DFT (PBEsol) run on Ga6AlPSb6 (Imm2) (remark: doubtful: the gap is so narrow that the bands may be inverted) finished: electron effective mass = 0.03 m_e